Simulation summary

hexagonal GaN, Be_Ga-Ca_Ga associate, lowest-energy configuration for each charge state; DD-r2SCAN (remark: not checked against measurements); defect relaxation volume for q = 0 4.2 Å^3; strain derivative of the formation energy in charge state 0 under tensile biaxial strain in the (001) plane -86 meV/%; strain derivative of the defect formation energy for uniaxial stress along [100] (tensile strain positive), charge state 0, minimum over defect orientations -75 meV/%; dE_f/dε for uniaxial stress ∥ [100] (ε > 0 in tension, q = 0, max. over orientations) 47 meV/%
ordered Hf0.5Zr0.5O2 in Pc, No. 7, Mg_Hf-Vac_O associate, polar orthorhombic phase, Hf and Zr in alternate (001) planes, charge +1, spin 1/2, on the O site with 2 Hf and 1 Zr at a mean 2.11 Å, about C1 symmetry, nucleus: Hf with 7 O at 2.03 to 2.28 Å, 3.16 Å from the atom with the most spin; hybrid DFT (HSE06) (remark: this charge is never the stable one); Voronoi spin population of the atom -0.004 electrons; d contribution to the site's PAW-sphere spin magnetisation -0.003 electrons
alpha-Al2O3 in R-3c, No. 167, C_O-Ga_Al associate, charge 0, spin 1, about C1 symmetry, nucleus: Al with 5 O at 1.82 to 2.05 Å and 1 C at 2.13 Å, 2.13 Å from the atom with the most spin; DD-PBE0 on HSE06 geometries (remark: the isotropic part lacks core polarization); ²⁷Al isotropic hyperfine coupling constant 32.1 MHz; axial part b of the aluminum-27 hyperfine interaction (A∥ = A_iso + 2b) 6.46 MHz
amorphous Ga-Zn-O with Ga:Zn = 1:1, Ga atom (bonded to 4 O at 1.81 to 1.91 Å), quenched structure 5, no defects; r2SCAN with semicore states (remark: such values missed their lab check; a learned potential made the glass); ⁷¹Ga QCC (C_Q) -19.1 MHz
amorphous In2O3, reaction In-O + HCl → In-Cl + H-O of one molecule with one In-O bond, at one 2.24 Å bond picked as typical, with the attacked In bonded to 6 O, and the leaving O to 4 In at angles of 90°, 110° and 167° to the bond, before the molecule comes; r2SCAN+rVV10 (remark: a learned potential made the glass); partial charge of the attacked indium from Bader analysis 1.90 e; Bader effective charge of the departing O atom -1.32 e
amorphous In-Zn-O with In:Zn = 2:1, In atom (with a share of the trapped electrons; neighbours O at 2.07, 2.11 and 2.15 Å; nearest metal In at 2.94 Å; 3.76 Å from the defect) at an O vacancy holding one H (charge -1; as H on metal; the missing O was bonded to 3 In and 1 Zn; nearest metals In at 1.8 Å, In at 2.3 Å, Zn at 2.7 Å, In at 3.7 Å and In at 3.8 Å); r2SCAN ΔSCF (remark: not checked against measurements; a learned potential made the glass; it may ionize in a larger cell; metals trap two of the electrons, and in HSE06 such forms are almost never as stable as charge +1; without the cell's charged background, about 0.2 eV higher per unit of positive charge); In 3d core-level binding energy shift relative to the In average in the defect-free film -0.57 eV
an extra S atom in amorphous Ti42Si8N50, mean over cells, without zero-point energy; RPBE on rescaled r2SCAN geometries (remark: not checked against measurements; the glass itself settled at a site, which makes this unsure; a most stable site has a host atom moved to another place, and a lower one may have been missed; a cell of the glass isn't fully settled; a site's energy may be too low, if the glass itself settled; a learned potential made the glass); solution energy E_sol at the lowest-energy site (per atom, referenced to triplet S2 gas) -2.12 eV
the third transition state in the aqueous oxidation of the Si-Ge bond of SiH(OH)2-GeH3 (a cluster model of SiGe) by H2O2 with HCl, 3 further explicit waters, etchant at 1 mol/L, its parts already together, multistep oxidation; at this point: Ge-O forms, Si-Ge breaks, O-O breaks and H transfer; B3LYP-D4/C-PCM; Si–Ge(leaving group) distance 2.508 Å; absolute value of the imaginary frequency 409 cm-1
gas-phase formation of HfClF3 and BCl2F from HfF4 and BCl3 via ligand exchange; PBE0-D3(BJ)//ωB97X-D3(BJ) (remark: not checked against measurements); TS enthalpy at 298 K relative to separated reactants (singlet pathway, step 1 of 2) -8.0 kJ mol⁻¹
inward diffusion of F at the stepped Rh(211) surface, the most weakly bound atom of an adsorbed layer of 5.6 F atoms/nm² (4 per cell), with the others left on the surface, from its most stable site on the surface to that up to 2.15 Å deep; rev-vdW-DF2 (remark: not checked against measurements; the saddle leads to a state with a displaced host atom); overall energy barrier without zero-point correction 4.36 eV; change in the energy barrier on including zero-point energy 0.01 eV; attempt frequency at 300 °C 1.8e+12 s⁻¹
gaseous AsHI, name: hydridoiodoarsenic; binary-encounter-Bethe (BEB) theory on G0W0 levels//ωB97X-D3(BJ) (remark: not checked against measurements); electron kinetic energy at the ionisation cross-section peak (E_peak) 52 eV
the aqueous oxidation of the Si-B bond of SiH2(OH)-BH3⁻ (a cluster model of boron-doped silicon) by H2SO5, 3 further explicit waters, etchant at 1 mol/L, its parts already together, multistep oxidation; PBE0-D3(BJ)/SMD//B3LYP-D4 (remark: this method missed its lab check; in ωB97M-V/SMD it lies below a neighboring minimum, so is no barrier from that side); free energy of the third activated complex (H transfer) relative to the sum of the individual reactant free energies at 25 °C -4.1 kJ mol⁻¹
SiO2/Si0.75Ge0.25(001) strained to Si, Si dangling bond (backed by two Si and one Ge, a centre of the Pb family) near the interface, 0.9 Å into the Si0.75Ge0.25 from interface 1, total charge 0, reaction: Si-H + NH3 → Si-NH2 + H2; hybrid DFT (HSE06) (remark: one path at one site in one model; not checked against measurements); energy of the reaction's starting structure, taking the isolated uncharged passivated site plus NH3 in vacuum as zero 0.19 eV; ETS − [E(neutral passivated site) + E(NH3, gas)] 1.57 eV; energy of the final state with respect to the neutral passivated site alone and a free NH3 molecule 0.36 eV
4H-SiC, Cl_C-F_i associate, 4H polytype, charge +1, spin 1/2, on the hexagonal site of C, about C1 symmetry, nucleus: Si with 4 C at 1.88 to 1.90 Å and 1 Si at 2.63 Å, 2.63 Å from the atom with the most spin; PBEsol on HSE06 geometries; Voronoi spin population of the atom 0.045 electrons
single Al atom adsorbed on monolayer MoSe2, prior to any reaction with the substrate; rev-vdW-DF2 (remark: the same calculation in r2SCAN+rVV10 missed its lab check); atomic binding energy to the surface, referenced to the atom in vacuum (positive if bound) 1.36 eV
SiHCl3* → SiHCl2* + Cl* on Ni/Si-terminated NiSi(111) with 1.7 preadsorbed CH2CHCH2 per nm², slab area 1.16 × 10⁻¹⁴ cm² per cell; rev-vdW-DF2 (remark: this method missed its lab check on clean surfaces' barriers; any barrier to entering the layer is left out; the saddle is mainly another motion than the bond's breaking); Ea,app (from the gas-phase reactant) -0.25 eV
the aqueous cleavage of the Hf-O bond of Hf(OH)3-OHf(OH)3 (a cluster model of HfO2) by OH⁻, 6 further explicit waters, etchant at 1 mol/L, hydrolysis; ωB97M-V/C-PCM//B3LYP-D4 (remark: this method missed its lab check; the change with temperature is unreliable; the metal has fewer neighbors than in many solids, so may react far more easily than its film; the metal may hold too few waters; ωB97M-V's barriers on metals are below measured ones; forms with a further bridge, which can be much lower, were left out); common logarithm of the transition-state theory (TST) rate per bond per second in 1 molar etchant at 80 °C 6.6
unsupported 8-cation-layer HfO2 (210) slab cleaved from the antipolar Pbca phase, planes indexed using lattice constants 10.0, 5.2, 5.0 Å, after adsorption of 3 H2O on each face of the 73 Å² cell; r2SCAN on r2SCAN+rVV10 geometries (remark: not checked against measurements; sensitive to the arrangement of H); vacuum-level difference ΔE_vac between the two sides (absolute value) 0.01 eV
zinc-blende GaP in F-43m, No. 216, Mg_Ga-Vac_Ga associate, lowest-energy configuration for each charge state; hybrid DFT (HSE06) (remark: the pair may not be bound; not checked against measurements); (-2/-3) charge transition level above the VBM at -1.5% hydrostatic volume change 1.417 eV; (-2/-3) charge transition level above the VBM at +1.5% hydrostatic volume change 1.279 eV; (-2/-3) transition level above the valence band maximum under -2% biaxial (001) in-plane strain, for the lowest-energy orientation 1.508 eV; (-2/-3) transition level above the valence band maximum under +2% biaxial (001) in-plane strain, for the lowest-energy orientation 1.182 eV; ε(-2/-3) − E_VBM for the lowest-energy orientation under [110] uniaxial stress at -1% strain 1.421 eV; ε(-2/-3) − E_VBM for the lowest-energy orientation under [110] uniaxial stress at +1% strain 1.334 eV
amorphous SiO2 terminated by -OSi(CH₃)₃ at 2.1 nm⁻² and -OH at 2.1 nm⁻², etch step (*O)3Si(OSi(CH3)3) + H2O(g) → (*O)2Si(OH)(OSi(CH3)3) + *OH (H2O breaking the Si-O back bond), initial d(Si-O) = 1.59, 1.61, 1.65, 1.65 Å at the reacting Si, 1.65 Å bond broken, cell area 1.45 nm²; r2SCAN+rVV10 (remark: one patch of a glass that a learned potential made; one site of one small amorphous model; charges from the smooth valence density); net Bader charge on the Si atom involved in the reaction at the transition state 3.22 e; net Bader charge on the H atom involved in the reaction at the transition state 0.70 e
Ge(100)-(2×1), with one OH and one H on each dimer, and every OH on the same side of the row, surface O atom (bonded to H and Ge, and to Mo of the adsorbate; donating an H bond to O; 0.1 Å below the adsorbate-free surface's top heavy atom) beside intact adsorbed MoO2Cl2, coverage 0.78 per nm²; r2SCAN+rVV10; O–H bond length 0.98 Å; O–Ge bond length 1.87 Å; surface–adsorbate O–Mo bond length 2.19 Å; H···O distance as donor D in D–H···O 2.00 Å
w-AlN:Dy with Dy at 25% of cation sites, unstressed, one Al36Dy12N48 SQS, uniform polarity inversion across the flat-layer hexagonal state; DFT (PBEsol) (remark: the same calculation in r2SCAN+rVV10 missed its lab check; real films switch at far lower fields); intrinsic coercive field from max. dE/dP along the path, forward switching 23.8 MV/cm; intrinsic coercive field from the maximum slope of the switching path, backward 21.8 MV/cm
layered hexagonal (held flat) AlN with Ga on 16.7% of the cation sites and Lu on 16.7% of the cation sites, stress-free, one quasi-random Al32Ga8Lu8N48 cell; DFT (r2SCAN) (remark: not checked against measurements); energy above the wurtzite phase 247.2 meV per formula unit
c-BN, Be_B-C_B associate, charge 0, Cs symmetry, atom: the defect's C, with 4 N as neighbours; DFT (r2SCAN); largest wavenumber from the one-atom partial Hessian (rest of the lattice frozen) 990 cm-1; Einstein wavenumber along the intermediate principal axis (all other atoms fixed) 938 cm-1; Einstein wavenumber along the softest principal axis (all other atoms fixed) 920 cm-1
H interstitial near the polar-face interfaces of SiO2 on 4H-SiC, model 3, 2.4 Å into a-SiO2 from interface 2 (C-face 4H-SiC(000-1)/SiO2), coordinated by 1 O in charge state +1, by 1 O in charge state -1; DFT (r2SCAN) (remark: one site in one model; includes a wider rearrangement of the stack; its rebonding leaves an atom further out short of a bond; involves a charge that breaks a bond of the interface's own; the H stays a proton, with its electrons on the stack's own atoms; its depth differs with its charge; the same calculation in HSE06 missed its lab check); defect effective U parameter centered on charge state 0 1.22 eV
cubic GaAs, Au_Ga defect, net magnetization 2 μB (q = 0), 1 μB (q = -1); DD-r2SCAN + one-dimensional multiphonon theory with HSE06 coupling (remark: the spin is unsure; from an extrapolated curve; other routes probably dominate; such values missed their lab check badly, and real capture can be far faster); direct multiphonon hole capture cross-section at 300 K, charge state -1 2.3e-17 cm²
interstitial H near the interface of ZrO2/SiO2 on Si(001), 0.3 Å into the amorphous SiO2 from interface 4, the lower (001) face of Si against SiO2, bonded to 1 O at charge +1, bonded to 1 Si at charge -1; DFT (r2SCAN) (remark: one site in one model; its depth differs with its charge; the same calculation in HSE06 missed its lab check); Fermi energy relative to the Si VBM at which charge states +1 and -1 are equally stable 0.21 eV
clean Cu(100) surface, recoil ejection of Cu from the surface, θ = 50° from the outward normal, φ random over open azimuths, highest atom Cu with 8 Cu-Cu surface bonds, ER = 8.799 eV, 1.01 nm² cell, T = 0 K, one trajectory; r2SCAN molecular dynamics (remark: may be off, as the trajectory didn't conserve energy well); change in potential energy ΔU at t = 15.43 fs 0.95 eV; change in potential energy ΔU at t = 32.56 fs 1.65 eV; change in potential energy ΔU at t = 46.33 fs 1.83 eV; change in potential energy ΔU at t = 62.44 fs 2.49 eV; change in potential energy ΔU at t = 81.45 fs 3.10 eV; change in potential energy ΔU at t = 101.61 fs 3.72 eV
non-crystalline GeO2, reaction Ge-O + NH3 → Ge-NH2 + H-O of one molecule with one Ge-O bond, scissile bond of 1.76 Å chosen to give a low-energy product, attacked Ge center 4-fold coordinated by O, departing O 2-fold by Ge with a bond angle of 142°; r2SCAN+rVV10 (remark: this method missed its lab check on reaction energies; a learned potential made the glass); energy of the product minus that of the free molecule plus the empty glass -0.88 eV
gaseous GaMe2(OPh), name: dimethyl(phenoxo)gallium; binary-encounter-Bethe (BEB) theory on G0W0 levels//ωB97X-D3(BJ) (remark: not checked against measurements); σ_ion (total, electron impact, 10 eV) 0.535 Å²; σ_ion (total, electron impact, 12 eV) 1.60 Å²; σ_ion (total, electron impact, 15 eV) 4.15 Å²; σ_ion (total, electron impact, 20 eV) 9.65 Å²; σ_ion (total, electron impact, 30 eV) 17.5 Å²; σ_ion (total, electron impact, 50 eV) 24.0 Å²
the reaction SiH2Cl2* → SiHCl2* + H* on Si-terminated CoSi2(111) precovered with 5.4 Co per nm², 1.12 nm² cell; rev-vdW-DF2 (remark: this method missed its lab check on clean surfaces' barriers; it binds differently on the clean surface; the clean surface's value is doubtful); transition-state energy relative to that on the clean surface, both referenced to the gas phase -2.39 eV
amorphous In-Zn-O with In:Zn = 1:3, In atom (bonded to 4 O; to 5 O without the defect; 1.93 Å from the defect) at an O vacancy (charge 0; the missing O was bonded to 2 In and 1 Zn; nearest metals Zn at 1.2 Å, In at 1.9 Å, In at 2.1 Å, Zn at 3.2 Å and Zn at 3.4 Å); HSE06 on r2SCAN geometries (remark: such values missed their lab check, which had only other elements; a learned potential made the glass); C_Q(¹¹⁵In) -322 MHz